Calculated properties

1. AlZn₂Ti₅ (space group No. 139), (100) surface, film thickness 9.9 Å: HSE06 (remark: doubtful: it includes the strain energy of another functional's geometry) surface energy 1.90 J/m2
2. Ga₂PdRu (space group No. 123), (110) surface, film thickness 10.8 Å: PBEsol work function 4.87 eV
3. CsK2CoO2 (space group I4/mmm), neutral Cs interstitial, 30-atom cell, from the pure elements: r2SCAN formation energy 3.51 eV
4. α-GaCuO₂, copper-site chromium, 14.3% Cr doping: r2SCAN lattice constant a 2.967 Å, lattice constant c 17.30 Å, mean distance from the doped site to its 2 nearest neighbours 1.962 Å, change in volume per atom 0.973 %